Computed values

Formula	Space group	System	Method	Stacking period per layer in the parent crystal [Å]	Shortest interatomic distance between layers [Å]
Ba2PtGe	R3m	-	r2SCAN+rVV10	8.83	5.31
NaOH	Cmcm	-	r2SCAN+rVV10	5.42	1.90
C18H10CuN4O4	P-1	-	r2SCAN+rVV10	13.23	2.04
Gd3BiO4Br4	Amm2	-	r2SCAN+rVV10	8.10	3.72
KHIBr	Pm	-	r2SCAN+rVV10	6.67	2.23
C2H3CuN4	P21/c	-	r2SCAN+rVV10	3.40	2.35
VMoTe4	Cm	-	r2SCAN+rVV10	6.67	3.73
As2SO6	P21212	-	r2SCAN+rVV10	4.71	2.91
Rh2TeSeBr2	Cm	-	r2SCAN+rVV10	5.91	3.62
BaSr3Pd	I4mm	-	r2SCAN+rVV10	6.27	4.33
tantalum selenide TaSe2	P63/mmc	layer: kind 1 of 2	r2SCAN+rVV10	6.34	3.64
palladium iridium selenide Pd2IrSe6	C2/m	-	r2SCAN+rVV10	4.97	3.16
CdBrCl	R3m	-	r2SCAN+rVV10	6.05	3.80
tantalum nickel selenide TaNi2Se3	P21/m	-	r2SCAN+rVV10	6.30	3.53
vanadium tungsten telluride VWTe4	Cm	-	r2SCAN+rVV10	6.72	3.75
indium uranium iodide InUI6	C2/m	-	r2SCAN+rVV10	6.34	4.23
YTe2S	Cmcm	-	r2SCAN+rVV10	12.16	4.26
potassium mercury neptunium bromide KHg2NpBr8	P-1	-	r2SCAN+rVV10	6.28	3.15
intermetallic Sr3Au	Cmcm	-	r2SCAN+rVV10	7.13	4.36
AgNb2Se2S4	C2/m	-	r2SCAN+rVV10	5.98	3.49
PdBrCl	P21/c	-	r2SCAN+rVV10	5.78	3.21
C19H12CoN4O4	Cc	-	r2SCAN+rVV10	11.73	2.03
intermetallic Sr6IrPd	C2/m	-	r2SCAN+rVV10	6.36	4.36
Li2(N2H4)(BH4)2	P212121	-	r2SCAN+rVV10	5.71	2.16
lanthanum ruthenium carbide La2RuC	Immm	-	r2SCAN+rVV10	7.18	4.53
Be(H2PO2)2	P41212	-	r2SCAN+rVV10	4.76	2.52
BaC2S2O6F6	C2/c	-	r2SCAN+rVV10	10.22	2.83
SiSe2	P21/c	-	r2SCAN+rVV10	6.20	3.70
InSbSe	Pm	-	r2SCAN+rVV10	7.23	3.83
PtSn2Bi2Se2	C2/m	-	r2SCAN+rVV10	7.58	3.46
strontium plutonium bromide SrPu3Br8	R-3m	-	r2SCAN+rVV10	5.92	3.82
intermetallic Sr2LaIr	Amm2	-	r2SCAN+rVV10	8.93	4.37